Simulation summary

intermetallic Ca₃Y (101) in P4/nmm, 11.1 Å film | DFT-PBEsol | WF: 2.78 eV
La4CSe3 in P2/c, (110) surface, 10.7 Å film | BLYP | WF: 2.00 eV
magnesium gallium germanide (Mg₂GaGe) in P2₁/m, (010) facet, 6.0 Å film | AM05 | WF: 3.84 eV
intermetallic BaPdInGa (112̄0) in R3m, 6.7 Å film | DFT-PBEsol | WF: 3.07 eV